Computed values

| formula | system | functional | remark | QCC C_Q for In-115 [MHz] | quadrupolar asymmetry parameter ηQ |
|---|---|---|---|---|---|
| low-density amorphous InGaZnO₄ (4.75 g/cm³) | In atom (bonded to 5 O; to 6 O without the defect; 3.00 Å from the defect) at interstitial H (charge -1; as a hydroxyl; nearest metals Ga at 2.4 Å, Zn at 2.5 Å, In at 2.5 Å, Zn at 3.0 Å and In at 3.0 Å) | r2SCAN meta-GGA | such values missed their lab check, which had only other elements; a learned potential made the glass; it may ionize in a larger cell; metals trap two of the electrons, and in HSE06 such forms are almost never as stable as charge +1 | -351 | 0.88 |